Computed values

formula & space group & case & method & result \\
\hline
Ag1 Nb6 Pd3 & No. 38 & - & DFT (r2SCAN) & bulk modulus 179 GPa \\
Pb2HgS2Cl2 & C2/m & +3% biaxial strain in the (001) plane, other dimensions held & hybrid DFT (HSE06) & computed band gap 2.94 eV \\